the first transition state in the aqueous cleavage of the Si-N bond of SiF3-N(SiH3)2 (a cluster model of silicon nitride) by acid hydrolysis with H3O⁺, 3 further explicit waters, etchant at 1 mol/L, associative path; at this point: Si-O forms / B3LYP-D4/C-PCM / distance between the central Si and the leaving N 1.683 Å / magnitude of the imaginary frequency ν‡ 125 cm^-1 / length of the forming Si–O bond 2.518 Å / ∠(forming bond, bond to LG) 81 deg